Relaxed structures from a DFT study of a free-standing (100) film of 8 cation layers cut from tetragonal (P42/nmc) Hf0.5Zr0.5O2; indexed on a 3.6 × 3.6 × 5.2 Å cell, Hf and Zr in alternate planes, 2×1 cell, bare

They can include metastable forms, forms that only their symmetry keeps from distorting, and reference structures, such as a clean host or a free molecule. Many lattices were held, and may come from another functional. Learned potentials proposed many of the starting structures, and made any amorphous part.

A film (16 Hf, 64 O and 16 Zr atoms), relaxed in r2SCAN+rVV10:
96
Lattice="10.3611 0 0 0 7.1601 0 0 0 27.9" pbc="T T F"
O 3.327 1.602 6.977
O 8.508 1.603 6.978
O 1.249 5.127 7.369
O 6.432 5.137 7.37
O 3.669 5.366 7.618
O 8.851 5.364 7.619
Zr 2.471 3.352 7.73
Zr 7.655 3.353 7.729
O 1.078 1.739 7.811
O 6.259 1.739 7.811
Hf 2.518 7.117 7.784
Hf 7.696 7.116 7.785
Zr 5.144 5.245 8.965
Zr 10.325 5.243 8.966
O 3.892 3.212 9.192
O 9.072 3.211 9.193
O 3.847 0.177 9.37
O 9.028 0.176 9.37
O 1.239 6.866 9.41
O 6.42 6.867 9.413
Hf 0.194 1.688 9.574
Hf 5.375 1.69 9.573
O 1.334 3.663 9.555
O 6.514 3.665 9.553
O 4.262 5.101 10.942
O 9.443 5.1 10.941
O 1.712 1.63 10.953
O 6.893 1.632 10.952
Hf 2.788 3.523 11.191
Hf 7.968 3.524 11.191
Zr 2.832 7.102 11.276
Zr 8.012 7.103 11.275
O 4.208 1.933 11.406
O 9.388 1.933 11.406
O 1.803 5.386 11.579
O 6.984 5.386 11.58
O 1.38 3.315 12.82
O 6.56 3.316 12.82
Hf 0.191 5.273 12.808
Hf 5.372 5.273 12.808
O 4.231 6.958 12.784
O 9.411 6.957 12.783
O 1.561 0.222 13.196
O 6.742 0.223 13.196
Zr 0.06 1.696 13.199
Zr 5.24 1.696 13.199
O 3.934 3.779 13.173
O 9.114 3.779 13.173
O 3.825 1.602 14.727
O 9.006 1.602 14.727
Zr 2.518 3.684 14.701
Zr 7.699 3.685 14.701
O 1.015 5.155 14.705
O 6.196 5.157 14.705
Hf 2.387 0.109 15.092
Hf 7.567 0.108 15.092
O 1.199 2.065 15.08
O 6.379 2.065 15.08
O 3.526 5.583 15.118
O 8.707 5.583 15.118
O 0.774 7.154 16.32
O 5.955 7.155 16.32
O 3.55 3.447 16.495
O 8.731 3.447 16.495
Zr 4.927 5.438 16.625
Zr 10.108 5.437 16.625
Hf 4.97 1.857 16.709
Hf 10.151 1.857 16.709
O 0.864 3.747 16.948
O 6.044 3.748 16.948
O 3.495 0.281 16.959
O 8.675 0.282 16.959
O 1.242 1.715 18.349
O 6.423 1.716 18.348
Hf 2.382 3.691 18.327
Hf 7.563 3.692 18.327
O 3.908 5.205 18.53
O 9.089 5.206 18.53
O 1.336 5.673 18.485
O 6.516 5.674 18.486
O 3.865 2.169 18.708
O 9.046 2.17 18.708
Zr 2.611 0.135 18.934
Zr 7.791 0.136 18.934
O 1.499 3.641 20.089
O 6.679 3.642 20.089
Hf 0.062 5.428 20.115
Hf 5.241 5.427 20.115
Zr 0.1 2.029 20.171
Zr 5.282 2.029 20.171
O 4.084 0.017 20.283
O 9.264 0.018 20.283
O 1.322 0.234 20.529
O 6.503 0.24 20.53
O 4.431 3.777 20.923
O 9.612 3.777 20.923
